{"formula": "monoclinic LiSbSe2", "sg": "P2_1/m", "case": "(010) slab, 17.2 Å film", "xc": "revPBE+D3(BJ)", "remark": "doubtful: it includes the strain energy of another functional's geometry", "surface formation energy [J/m2]": 0.37}